formula	symmetry	system	theory	remark	result	expt.
zincblende gallium arsenide	-	-	HSE06@PBE	-	theoretical band-gap energy 0.85 eV	band gap = 1.42 eV (cubic, direct)
rhombohedral ordered Cd₀.₄Zn₀.₆S₀.₈Se₀.₂	R3m	-	Stillinger-Weber (force field)	-	C44 34.83 GPa	-
SrCa5	C2/m	(100) surface, 6.5 Å film	DFT (PBEsol)	doubtful	density of states within about 0.2 eV of the Fermi energy 0.850 states/eV per atom	-
CoFe	-	(100)-cut slab, around 8 angstroms thick, outermost iron swapped out for platinum	DFT (r2SCAN)	-	density of states within about 0.2 eV of the Fermi energy 0.689 states/eV per atom; maximum atom-resolved spin moment 3.064 μB	-